Computed values

reaction Ru(Me-amd)2(CO)2* + O* → Ru(Me-amd)(CO)2* + CH3NC(CH3)(O)NCH3* on Ru(10-15) precovered with 5.9 O per nm², 1.69 nm² cell, Me-amd: N,N'-dimethylacetamidinate
functional: RPBE//rev-vdW-DF2
remark: the layer rearranges into a higher form than its reference, and a lower one may exist; the search may have missed a lower arrangement of the layer; the path's real top is probably higher; only an estimate, as no saddle converged
Ea relative to separately adsorbed reactants: 1.37 eV